First-principles data

Formula, System, Method, Nearest-neighbor distance from the molecule's O to surface Ru [angstrom], net Bader charge on the adsorbed molecule [e]
bare Ru(0001) slab, "trimethoxy(propyl)silane adsorbed, 1.01 nm² supercell", r2SCAN+rVV10, 2.26, -0.05